With transition-state theory with Eckart tunneling on r²SCAN-D4//ωB97X-D3(BJ), we obtain for the gas-phase protolysis MoOF4 + HN(CH3)2 → MoO(N(CH3)2)F3 + HF (remark: the same calculation in ωB97M-V missed its lab check on rates) a log10 of the rate constant in cm³ molecule⁻¹ s⁻¹ (100 °C, high-pressure limit) of -17.5, a log10 of the rate constant in cm³ molecule⁻¹ s⁻¹ (200 °C, high-pressure limit) of -16.8, a log10 of the rate constant in cm³ molecule⁻¹ s⁻¹ (300 °C, high-pressure limit) of -16.4 and a log10 of the rate constant in cm³ molecule⁻¹ s⁻¹ (400 °C, high-pressure limit) of -16.0.

Calculations on gas-phase ligand exchange between MoO2I2 and SiH2Cl2 to form MoO2ClI and SiH2ClI with transition-state theory with Eckart tunneling on PW6B95-D3(BJ)//ωB97X-D3(BJ) (remark: not checked against measurements) yield a log10 of the rate constant in cm³ molecule⁻¹ s⁻¹ (100 °C, high-pressure limit) of -29.4, a log10 of the rate constant in cm³ molecule⁻¹ s⁻¹ (200 °C, high-pressure limit) of -26.4, a log10 of the rate constant in cm³ molecule⁻¹ s⁻¹ (300 °C, high-pressure limit) of -24.4 and a log10 of the rate constant in cm³ molecule⁻¹ s⁻¹ (400 °C, high-pressure limit) of -22.9.

With transition-state theory with Eckart tunneling on PW6B95-D3(BJ)//ωB97X-D3(BJ), we obtain for the gas-phase silylation Ta(CH3)3Cl2 + Si2H6 → Ta(SiH3)(CH3)3Cl + SiH3Cl (remark: not checked against measurements) a log10 of the rate constant in cm³ molecule⁻¹ s⁻¹ (100 °C, high-pressure limit) of -38.0, a log10 of the rate constant in cm³ molecule⁻¹ s⁻¹ (200 °C, high-pressure limit) of -33.2, a log10 of the rate constant in cm³ molecule⁻¹ s⁻¹ (300 °C, high-pressure limit) of -30.1 and a log10 of the rate constant in cm³ molecule⁻¹ s⁻¹ (400 °C, high-pressure limit) of -27.9.

Calculations on the gas-phase reaction HF + cyclo[OSiH2OSiH2] → HOSiH2OSiH2F (second reactant: a molecular model of a siloxane ring of two Si; surface modeled: silica) with transition-state theory with Eckart tunneling on ωB97M-V//ωB97X-D3(BJ) (remark: not checked against measurements) yield a log10 of the rate constant in cm³ molecule⁻¹ s⁻¹ (100 °C, high-pressure limit) of -16.3, a log10 of the rate constant in cm³ molecule⁻¹ s⁻¹ (200 °C, high-pressure limit) of -15.5, a log10 of the rate constant in cm³ molecule⁻¹ s⁻¹ (300 °C, high-pressure limit) of -15.0 and a log10 of the rate constant in cm³ molecule⁻¹ s⁻¹ (400 °C, high-pressure limit) of -14.6.

Calculations on the gas-phase reaction MoCl5 + Si(OH)(OSiH3)3 → Mo(OSi(OSiH3)3)Cl4 + HCl (second reactant: a molecular model of a lone silanol; surface modeled: silica) with transition-state theory with Eckart tunneling on ωB97M-V//ωB97X-D3(BJ) (remark: not checked against measurements) yield a log10 of the rate constant in cm³ molecule⁻¹ s⁻¹ (100 °C, high-pressure limit) of -17.2, a log10 of the rate constant in cm³ molecule⁻¹ s⁻¹ (200 °C, high-pressure limit) of -17.2, a log10 of the rate constant in cm³ molecule⁻¹ s⁻¹ (300 °C, high-pressure limit) of -17.1 and a log10 of the rate constant in cm³ molecule⁻¹ s⁻¹ (400 °C, high-pressure limit) of -17.0.

With transition-state theory with Eckart tunneling on ωB97M-V//ωB97X-D3(BJ), we obtain for the gas-phase ligand exchange Rh(CH2CHCH2)3 + Al(CH3)2Cl → Rh(CH2CHCH2)2Cl + Al(CH2CHCH2)(CH3)2 (remark: not checked against measurements; in ωB97M-V at 300 °C it's limited by the products' separation, so only an upper bound) a log10 of the rate constant in cm³ molecule⁻¹ s⁻¹ (100 °C, high-pressure limit) of -24.4, a log10 of the rate constant in cm³ molecule⁻¹ s⁻¹ (200 °C, high-pressure limit) of -21.0, a log10 of the rate constant in cm³ molecule⁻¹ s⁻¹ (300 °C, high-pressure limit) of -18.8 and a log10 of the rate constant in cm³ molecule⁻¹ s⁻¹ (400 °C, high-pressure limit) of -17.8.

Calculations on the gas-phase silylation Ru(acac)2(CO)2 + Si2H6 → Ru(SiH3)(acac)(CO)2 + SiH3OC(CH3)(CHC(CH3)(O)) (acac: acetylacetonate) with transition-state theory with Eckart tunneling on PW6B95-D3(BJ)//ωB97X-D3(BJ) (remark: not checked against measurements; part of the path wasn't followed, so the barrier may be higher; a far lower saddle may exist) yield a log10 of the rate constant in cm³ molecule⁻¹ s⁻¹ (100 °C, high-pressure limit) of -33.5, a log10 of the rate constant in cm³ molecule⁻¹ s⁻¹ (200 °C, high-pressure limit) of -29.6, a log10 of the rate constant in cm³ molecule⁻¹ s⁻¹ (300 °C, high-pressure limit) of -27.1 and a log10 of the rate constant in cm³ molecule⁻¹ s⁻¹ (400 °C, high-pressure limit) of -25.3.

With transition-state theory with Eckart tunneling on ωB97M-V//ωB97X-D3(BJ), we obtain for gas-phase ligand exchange between SiCl(CH3)3 and AlH3 to form SiH(CH3)3 and AlH2Cl (remark: not checked against measurements) a log10 of the rate constant in cm³ molecule⁻¹ s⁻¹ (100 °C, high-pressure limit) of -15.7, a log10 of the rate constant in cm³ molecule⁻¹ s⁻¹ (200 °C, high-pressure limit) of -15.3, a log10 of the rate constant in cm³ molecule⁻¹ s⁻¹ (300 °C, high-pressure limit) of -15.0 and a log10 of the rate constant in cm³ molecule⁻¹ s⁻¹ (400 °C, high-pressure limit) of -14.8.

Calculations on the gas-phase reaction C6H5NH2 + Si(OCH3)(OSiH3)3 → Si(OH)(OSiH3)3 + C6H5NHCH3 (second reactant: a molecular model of a methoxy group; surface modeled: silica) with transition-state theory with Eckart tunneling on ωB97M-V//ωB97X-D3(BJ) (remark: not checked against measurements) yield a log10 of the rate constant in cm³ molecule⁻¹ s⁻¹ (100 °C, high-pressure limit) of -55.0, a log10 of the rate constant in cm³ molecule⁻¹ s⁻¹ (200 °C, high-pressure limit) of -46.9, a log10 of the rate constant in cm³ molecule⁻¹ s⁻¹ (300 °C, high-pressure limit) of -41.6 and a log10 of the rate constant in cm³ molecule⁻¹ s⁻¹ (400 °C, high-pressure limit) of -37.8.

Calculations on the gas-phase oxidative addition Ru(C2H5)Cp(CO) + Si2H6 → Ru(C2H5)(SiH3)2Cp(CO) with transition-state theory with Eckart tunneling on PW6B95-D3(BJ)//ωB97X-D3(BJ) (remark: the same calculation in ωB97M-V missed its lab check on rates; may be far slower at low pressure) yield a log10 of the rate constant in cm³ molecule⁻¹ s⁻¹ (100 °C, high-pressure limit) of -20.7, a log10 of the rate constant in cm³ molecule⁻¹ s⁻¹ (200 °C, high-pressure limit) of -19.4, a log10 of the rate constant in cm³ molecule⁻¹ s⁻¹ (300 °C, high-pressure limit) of -18.6 and a log10 of the rate constant in cm³ molecule⁻¹ s⁻¹ (400 °C, high-pressure limit) of -18.0.

With transition-state theory with Eckart tunneling on PW6B95-D3(BJ)//ωB97X-D3(BJ), we obtain for the gas-phase reaction SiCl(CH3)3 + Si(OH)3(Si(OH)3) → Si(CH3)3(Si(OH)3) + SiCl(OH)3 (second reactant: a molecular model of an oxygen vacancy, which is an Si-Si bond; surface modeled: silica) (remark: not checked against measurements; another of the model's groups binds in the highest saddle, which may lie too low) a log10 of the rate constant in cm³ molecule⁻¹ s⁻¹ (100 °C, high-pressure limit) of -44.2, a log10 of the rate constant in cm³ molecule⁻¹ s⁻¹ (200 °C, high-pressure limit) of -38.5, a log10 of the rate constant in cm³ molecule⁻¹ s⁻¹ (300 °C, high-pressure limit) of -34.7 and a log10 of the rate constant in cm³ molecule⁻¹ s⁻¹ (400 °C, high-pressure limit) of -32.0.

Calculations on the gas-phase reaction MoOF4 + SiH3OH → Mo(OSiH3)(OH)F4 (second reactant: a molecular model of a lone silanol, in its smallest model; surface modeled: silica) with transition-state theory with Eckart tunneling on CCSD(T)//ωB97X-D3(BJ) (ωB97X-V for some structures) (remark: not checked against measurements; its basis overbinds saddles with such heavy atoms, so the barrier is probably too low) yield a log10 of the rate constant in cm³ molecule⁻¹ s⁻¹ (100 °C, high-pressure limit) of -28.1, a log10 of the rate constant in cm³ molecule⁻¹ s⁻¹ (200 °C, high-pressure limit) of -25.4, a log10 of the rate constant in cm³ molecule⁻¹ s⁻¹ (300 °C, high-pressure limit) of -23.6 and a log10 of the rate constant in cm³ molecule⁻¹ s⁻¹ (400 °C, high-pressure limit) of -22.2.